Simulation summary

We ran r2SCAN+rVV10 on Nb₄H₃Se₂S₆ [P6₃/mmc, no. 194] and found that its calculated band gap of the free-standing monolayer is 0.48 eV.